With vdW-DF-cx, we obtain for the (001) surface of K2TeBr4I2 in C2/m (6.4 Å film) (remark: doubtful: it includes the strain energy of another functional's geometry) a surface energy of 0.14 J/m².

Calculations on a (100) film of Na4InBr5 (about 14 Å thick ({310} on the underlying cubic axes), with Li for the outermost Na) with optB88-vdW yield an ionization potential of 4.68 eV.

With DFT (PBEsol), we obtain for Cs2Rb2OBr2 in #139 (remark: doubtful) a hole mass (harmonic mean over directions) of 1.227 m_e.

With DFT-LDA, we obtain for the (110) L10 TaIr surface (film 10.1 angstroms in thickness) a work function of 4.41 eV.

With MACE-MPA-0 (machine-learned potential), we obtain for Cd2HgZn3S6 in #6 a formation energy of -0.62 eV per atom.

With r2SCAN meta-GGA, we obtain for a neutral missing Te atom (VTe) (next to 3 Cd and 3 Pb) in Pb4CdSTe4 in #12 (30-atom supercell, referenced to the pure elements) a formation energy of 2.17 eV.

With PET-OMat-S (machine-learned potential), we obtain for Ag substituting for Au (4-fold site) in La2IrAu3Al4 in C222 (1 in 9) a substitution energy of 0.79 eV.

Calculations on LuScAg4O8 in #82 with r2SCAN meta-GGA yield a formation energy of -1.46 eV per atom.

With HISS+SOC, we obtain for the (110) Sr2RuH6 surface in #225 (film 10.6 angstroms in thickness) (remark: doubtful: it includes the strain energy of another functional's geometry) a surface energy of 0.77 J/m².

Calculations on Ru5Ni3 in C2/m with r2SCAN meta-GGA yield a formation energy of 0.18 eV per atom.

Calculations on Ba2CdBi2 in Cmc21 with HSE06 hybrid DFT yield a computed widest gap near the Fermi level of 0.496 eV and a computed gap between filled and empty levels of 0.496 eV.

Calculations on a Gd atom occupying a Ta lattice site (GdTa) in orthorhombic lanthanum tantalate (1/4 substitution) with DFT (PBEsol) yield a net spin moment of the cell of 7 μB and a largest spin moment on one atom of 6.737 μB.

Calculations on a Sb atom occupying a Te lattice site (SbTe) (next to 1 Nb and 2 W) in NbW2MoTe8 in #25 (1/16 substitution) with SCAN (remark: doubtful: it includes the strain energy of another functional's geometry) yield a substitution energy of 1.07 eV.

With PET-OMAD-S+D3(BJ) (machine-learned potential), we obtain for Hf4SnS10 in #12 a bulk modulus of 47 GPa.

Calculations on Sc substituting for Ag in AgAlTe2 in I-42d (1 in 10) with DFT (PBEsol) yield a substitution energy of 0.32 eV.

With r2SCAN meta-GGA, we obtain for Te substituting for As in chalcopyrite CdGeAs2 in I-42d (1 in 16) a lattice constant a of 6.025 Å, a lattice constant c of 11.42 Å, a mean distance from the doped site to its 4 nearest neighbours of 2.791 Å and a change in volume per atom of 2.598 %.